Calculated properties

BaNiBi2 [Cmcm] was studied in PET-OMat-S (machine-learned potential), where its bulk modulus equals 45 GPa.
tetragonal MnNi4 intermetallic [I4/m] was studied in DFT-LDA (remark: doubtful), where its bulk modulus equals 238 GPa.
trigonal Ba6NiCu intermetallic [P-31c] was studied in DFT (r2SCAN), where its bulk modulus equals 12 GPa.
YIn2As3 [I4/mmm] was studied in SevenNet-l3i5 (machine-learned potential), where its bulk modulus equals 59 GPa.
Within vdW-DF2, rhombohedral LaH2Br [R-3m] is found to have a bulk modulus of 30 GPa.
Within PET-MAD-S 1.6 (machine-learned potential), orthorhombic niobium indium nitride Nb3InN [Cmcm] is found to have a bulk modulus of 139 GPa.
NbTe [P63/mmc] was studied in PET-OMAD-S (machine-learned potential), where its bulk modulus equals 124 GPa.
Within PET-OMat-S (machine-learned potential), trigonal Hf5Mo4 intermetallic [P-3m1] is found to have a bulk modulus of 137 GPa.
rhombohedral tungsten carbide W4C3 [R-3m] was studied in hybrid DFT (HSE06), where its bulk modulus equals 336 GPa.
tetragonal Y2MgSiN4 [I-42m] was studied in DFT (r2SCAN), where its bulk modulus equals 128 GPa.
SrPtBr6 [R-3] was studied in hybrid DFT (HSE06), where its bulk modulus equals 20 GPa.
Within DFT (PBEsol), orthorhombic francium thallium manganese fluoride FrTlMnF5 [Pmmm] is found to have a bulk modulus of 25 GPa.
Ti6AgSe8 [R-3] was studied in DFT (r2SCAN), where its bulk modulus equals 55 GPa.
monoclinic Cu3AuPd6 intermetallic [C2] was studied in EAM (force field), where its bulk modulus equals 169 GPa.
Within PET-OMat-S (machine-learned potential), orthorhombic MnIr5 intermetallic [Cmmm] is found to have a bulk modulus of 240 GPa.
CTe2 [Cmce] (at 0.5 GPa) was studied in DFT-LDA, where its bulk modulus equals 11 GPa.